1. Np2Cl8F (space group P-1): r²SCAN+rVV10 elastic constant (C45) 3.7 GPa, elastic constant (C46) -3.4 GPa, elastic constant (C56) -2.9 GPa
2. MoB2O6 (space group C2): r2SCAN meta-GGA elastic constant (C11) 134 GPa, elastic constant (C12) 13.4 GPa, elastic constant (C13) 40.5 GPa, elastic constant (C22) 172 GPa, elastic constant (C23) 4.1 GPa, elastic constant (C33) 133 GPa
3. PbVO2(PO4) (space group P21/c): r2SCAN meta-GGA elastic constant (C46) -6.6 GPa
4. Y6Sn2SbTe3 (space group C2/m): r²SCAN+rVV10 elastic constant (C11) 139 GPa, elastic constant (C12) 20.3 GPa, elastic constant (C13) 23.2 GPa, elastic constant (C22) 109 GPa, elastic constant (C23) 55.6 GPa, elastic constant (C33) 105 GPa
5. BaTi6O13 (space group P-1): r2SCAN meta-GGA elastic constant (C11) 225 GPa, elastic constant (C12) 87.5 GPa, elastic constant (C13) 87.1 GPa, elastic constant (C22) 278 GPa, elastic constant (C23) 87.2 GPa, elastic constant (C33) 219 GPa
6. Ca2MgBi2 (space group Cmc21): r²SCAN+rVV10 elastic constant (C44) 17.3 GPa, elastic constant (C55) 30.0 GPa, elastic constant (C66) 34.1 GPa
7. YBiO4 (space group I41/a): r2SCAN meta-GGA (remark: elastically unstable) elastic constant (C11) 256 GPa, elastic constant (C12) 117 GPa, elastic constant (C13) 67.7 GPa, elastic constant (C33) 211 GPa, elastic constant (C44) 28.8 GPa, elastic constant (C66) 2.9 GPa
8. Y2O2(SO4) (space group C2/c): r2SCAN meta-GGA elastic constant (C44) 82.3 GPa, elastic constant (C55) 45.5 GPa, elastic constant (C66) 42.7 GPa, elastic constant (C15) -11.4 GPa, elastic constant (C25) 12.9 GPa, elastic constant (C35) 4.0 GPa